Simulation summary

- Br6 Na1 Rb1 Te1 (space group P312): r²SCAN+rVV10 energy above hull 55 meV/atom, cohesive energy 2.53 eV/atom, density 3.57 g/cm³, formation energy with spin-orbit coupling -1.044 eV/atom
- Ge4 La3 Zn4 (space group Immm): r²SCAN resistivity times mean free path along worst axis 28.9 ×10⁻¹⁶ Ω m²
- Ca2 Ni2 O5 (space group Pbam): r²SCAN+U field gradient Vzz (Ca) 2.56 ×10²¹ V/m², field gradient's asymmetry (Ca) 0.01, quadrupole coupling size (Ca) 2.52 MHz, highest NQR line (Ca) 0.540 MHz, field gradient Vzz (Ni) 2.57 ×10²¹ V/m², field gradient's asymmetry (Ni) 0.05
- Ge2 In1 La2 (space group P4/mbm): r²SCAN states at the Fermi level 0.47 per eV per atom
- Ag1 Cu1 F3 (space group C2/m): r²SCAN log moment slope with log volume 0.13, hydrostatic bulk modulus 28.3 GPa
- Ag4 Ca2 In3 (space group Cmce): r²SCAN energy of formation -0.31 eV/atom
- C2 Si1 V3 (space group P6₃/mmc): r²SCAN shear modulus 132 GPa, Young's modulus 333 GPa, Poisson ratio 0.27, density 5.43 g/cm³, hydrostatic bulk modulus 236 GPa, universal anisotropy index 0.39
- As2 Ba2 Mg2 O1 (space group C2/m): r²SCAN+SOC valence spin splitting 0.00 meV, valence spin splitting coefficient α 0.00 eV Å, conduction spin splitting 0.00 meV, conduction spin splitting coefficient α 0.00 eV Å
- Ga1 La2 Pt2 (space group C2/c): r²SCAN states at Fermi level with spin-orbit coupling 0.63 per eV per atom
- Fe3NiIr2 (space group Cmmm): r²SCAN nearest neighbours (Fe–Ir) 2.55 Å, nearest neighbours (Fe–Ni) 2.55 Å
- Ag1 Mn2 Pd9 (space group P4/mmm): r²SCAN log moment slope with log volume 0.29, hydrostatic bulk modulus 161 GPa
- Au1 N12 Rb1 (space group C2/c): r²SCAN mean Bader basin volume (Rb) 26.9 Å³, mean Bader basin volume (Au) 21.9 Å³, mean Bader basin volume (N) 14.7 Å³
- Ga4 Ir2 Ru1 Sr1 (space group R3̄m): r²SCAN electrons per atom (filled shells, Ga 4p) 2.2, band centre from the Fermi level (filled shells, Ga 4p) -3.51 eV
- tetragonal Pr₂NiO₄ (space group I4/mmm): r²SCAN+U largest spin moment within a sphere without 4f moments 1.59 μB
- UPH (space group P-6m2): r²SCAN net moment 0.67 μB/atom
- Pd8Au2Al (space group C2/m): r²SCAN volume 15.2 Å³/atom